{"formula": "AuGa3O6", "sg": "Pmc2_1, no. 26", "xc": "r²SCAN", "volume per atom [A^3/atom]": 13}
{"formula": "Fe3ZnN", "sg": "Pm-3m", "xc": "revTPSS", "volume per atom [A^3/atom]": 11}
{"formula": "ZrRu2O5", "sg": "Cmcm, no. 63", "xc": "r²SCAN", "remark": "the magnetic order is undecided", "magnetization M [μB per atom]": 0.0}
{"formula": "Co4Rh3Pt", "sg": "Fmm2, no. 42", "xc": "r²SCAN", "D_calc [g/cc]": 12.02, "E_compound − E_competing phases [meV per atom]": 46, "cohesive energy [eV per atom]": 5.13, "density of states at the Fermi level [per eV per atom]": 0.78}
{"formula": "ErNi2ScO5", "sg": "P-1, no. 2", "xc": "HSE06", "remark": "4f moments left out", "magnetization M [μB per atom]": 0.0}
{"formula": "Cs4Cu4MgCoAlF24", "sg": "P2/m, no. 10", "xc": "r2SCAN+U", "bulk modulus B [GPa]": 45}
{"formula": "Sr2Ca2MnFeNb2O11F", "sg": "Cc, no. 9", "xc": "r²SCAN", "volume per atom [A^3/atom]": 13}
{"formula": "Ba2Sr3Ga3Pa3TiO18", "sg": "P3, no. 143", "xc": "r²SCAN", "volume per atom [A^3/atom]": 14}
{"formula": "Cr4Si3", "sg": "P-1, no. 2", "xc": "r²SCAN", "remark": "the magnetic order is undecided", "magnetization M [μB per atom]": 0.2}
{"formula": "Fe2Pd4SeS3", "sg": "Cm, no. 8", "xc": "r²SCAN", "largest atomic magnetic moment [μB]": 2.48, "energy gain of the FM state over the most stable alternative spin configuration [meV per magnetic atom]": -148}
{"formula": "KTlBr4", "sg": "I41/a", "case": "(110) surface", "xc": "r2SCAN+rVV10", "surface formation energy [J m-2]": 0.2}
{"formula": "Mo8O21", "sg": "C2, no. 5", "xc": "HSE06", "formation energy from the elements [eV per atom]": -1.8}
{"formula": "Mg3NiFe2Sc2Mo4O16", "sg": "P2/m, no. 10", "xc": "r2SCAN+U", "modulus of rigidity [GPa]": 64, "Young's modulus E [GPa]": 171}
{"formula": "La3Si3Sb", "sg": "Cmcm, no. 63", "xc": "r²SCAN", "D_calc [g/cc]": 5.67, "E_compound − E_competing phases [meV per atom]": 157, "cohesive energy [eV per atom]": 4.88, "density of states at the Fermi level [per eV per atom]": 0.28}
{"formula": "YScMnNiIr", "sg": "P2_1/m, no. 11", "xc": "r²SCAN", "formation energy from the elements [eV per atom]": -0.6}
{"formula": "Y3Rh2Ge", "sg": "Cmcm, no. 63", "xc": "r²SCAN", "D_calc [g/cc]": 6.89, "E_compound − E_competing phases [meV per atom]": 67, "cohesive energy [eV per atom]": 5.39, "density of states at the Fermi level [per eV per atom]": 0.71}